Calculated properties

[r2SCAN meta-GGA] MgFe₂B₂ (I4/mmm, No. 139) (remark: not the ground state): average DOS within approximately ±0.2 eV of the Fermi level = 0.408 states/eV per atom, spin polarization P close to the Fermi level = -8.09 %, largest local magnetic moment (spin contribution) = 1.731 μB
[GGA-PBEsol] RuCu2O2F4 (C2/m), on the lattice of RuAg2O2F4: median energy of optical excitations = 1.210 eV
[G0W0+BSE] coesite (silicon dioxide), biaxially strained by -1.6% in the (010) plane: index of refraction at 589 nm (excitons included) = 1.608 [experiment: unstrained SiO2 (coesite, C2/c): refractive index 1.59 (mean of principal indices)]
[GGA-PBEsol] Mg2FeH6 (Fm-3m): ΔHf = -0.38 eV per atom [experiment: formation enthalpy -247.2 kJ/mol]
[PET-MAD-S 1.6 (machine-learned potential)] Ag₉NTe₃ (Pm-3m, No. 221): G_Hill = 9.63 GPa, VRH Young's modulus = 27.48 GPa, elastic stiffness coefficient c11 = 69.20 GPa, elastic stiffness coefficient c12 = 59.12 GPa, elastic stiffness coefficient c44 = 14.84 GPa, Poisson's ratio (Hill) = 0.427
[HSE06 hybrid DFT] InYPo₂ (R-3m, No. 166) (remark: doubtful: it includes the strain energy of another functional's geometry): ΔHf = -0.93 eV per atom
[HISS] LuMn₂Sn₂ (I4/mmm, No. 139), biaxially strained by -3% in the (100) plane (remark: not the ground state): V/N = 22.6 Å³/atom
[GGA-PBEsol] V₃RhPt₄ (Amm2, No. 38): average DOS within approximately ±0.2 eV of the Fermi level = 1.012 states/eV per atom
[vdW-DF] Cd₂ZnS₂Se (Imm2, No. 44): effective mass of electrons = 0.11 m₀
[TM] RuRhCo (P3m1, No. 156) (remark: doubtful: it includes the strain energy of another functional's geometry): ΔHf = 0.07 eV per atom
[HSE06 hybrid DFT] PtNi₂CuAl₄ (P4mm, No. 99): lowest zone-center optical phonon frequency (negative if imaginary) = 74.39 cm-1
[HISS] Ru₂CoPt₄Cu (P4/mmm, No. 123): calculated energy band gap = 0.00 eV